Simulation summary

Task: estimate the DFT (r2SCAN) result for rhombohedral Ba2MgAlBO6 in R3m, rhombohedral (remark: doubtful: the cell and its end members may not have kept one structure).
Answer: E_mix (ref. Ba2MgB2O6 and Ba2MgAl2O6, both R-3m) 16.04 meV/atom